Simulation summary

compound, symmetry, case, theory, remark, result
rutile-phase TiO2 containing 2 Al in place of Ti and 1 vacant O site per 8 formula units, -, "lowest arrangement found, (101) film at +1% biaxial strain, space group P1, the ideal rutile cell's axes, single domain at 0 K and fixed strain", LDA, the same calculation in r2SCAN+rVV10 missed its lab check; r2SCAN+rVV10 missed a lab check of how strain shifts anatase's soft mode; undoped rutile TiO2 comes out much too soft, "out-of-plane induced polarization at 1 MV/cm (softer sense) 5.24 μC/cm2; capacitive energy density at 1 MV/cm (E ⊥ film plane, softer bias direction) 2.61 J/cm³"
"Si0.5Ge0.5(100)-(2×1) with one H per dimer atom, after substituting Cl for 4.9 H per nm²", -, 1.23 nm² cell, r²SCAN+rVV10, one random arrangement of the alloy, back bonds broken per computational cell 0.0
"Ge-substituted Pca2₁ ZrO2, 9.38% of cation sites", -, "stress-free, one quasi-random Zr29Ge3O64 cell", r2SCAN, "not checked against measurements; the polar phase is strongly distorted; uncertain, as one strain is very soft", "Hill bulk modulus, BH 178 GPa; modulus of rigidity (Hill average) 66 GPa"
bare Ru(0001), -, "tetrakis(tert-butoxo)hafnium adsorbed on a full inhibitor layer of butanal (bound by butanal → C4H7O* + ½ H2; 3.8 per nm²), less one molecule per cell,, 1.57 nm² cell", transition-state theory on r²SCAN+rVV10, "not checked against measurements; the inhibitors move aside, over an unknown barrier; with estimated vibrations", Arrhenius E_des for intact molecular desorption at 250 °C 1.15 eV; log10 of the frequency factor for molecular desorption in s⁻¹ at 250 °C 20.8; log10 of the rate coefficient for molecular desorption in s⁻¹ at 150 °C 7.1; log10 of the rate coefficient for molecular desorption in s⁻¹ at 250 °C 9.7; log10 of the rate coefficient for molecular desorption in s⁻¹ at 350 °C 11.5
InGaZnO4 (IGZO), P2/m, "vacancy–H complex (V_In–H_i), Ga and Zn ordered in rows, charge -2, Cs symmetry, local vibrational mode: the highest of 3, mainly a stretch of O-H", r2SCAN, -, harmonic vibrational frequency 3590 cm⁻¹; harmonic vibrational frequency of the deuterated defect (H → D) 2613 cm⁻¹; harmonic wavenumber after ¹⁶O → ¹⁸O isotopic substitution of one oxygen atom 0.98 Å from the defect's hydrogen 3578 cm⁻¹
amorphous In-Ga-Zn oxide (In:Ga:Zn = 1:1:2), -, "O atom (bonded to 1 Ga and 2 Zn; 3.83 Å from the defect) at an O vacancy (charge +2; the missing O was bonded to 1 In, 1 Ga and 2 Zn; nearest metals Zn at 2.4 Å, Zn at 2.4 Å, Ga at 2.6 Å, Zn at 3.3 Å and Ga at 3.4 Å)", r2SCAN, such values missed their lab check; a learned potential made the glass; includes a lasting rearrangement of the glass, electric quadrupole coupling constant C_Q of the O-17 nucleus 4.93 MHz; electric-field-gradient (EFG) asymmetry η 0.61
dissociation of gaseous WCl4Br⁺ into WCl3Br and Cl⁺, -, -, ωB97M-V//ωB97X-D3(BJ), not checked against measurements, dissociation energy (T = 0 K) 6.86 eV
bare (001) surface of C54-TiSi2, -, "surface Ti atom (bonded to 8 Si, and to F of the adsorbate; level with the adsorbate-free surface's top heavy atom; one of 3 alike) beside intact adsorbed hexafluorobutadiene, coverage 0.64 per nm²", RPBE ΔSCF on r²SCAN+rVV10 geometries, "its lab check passed, but had no case like this; the thin slab distorts; the surface is metastable, as it has a lower form; its calibration, in a metal, may not carry over; at best metastable, as a reacted form is lower", BE(Ti 2p3/2) relative to the Fermi edge with single-line experimental calibration 453.90 eV